crystal & symmetry & functional & calculated smallest direct gap [eV] \\
\hline
Al2B2N3As & Imm2 & HLE16 & 1.694 \\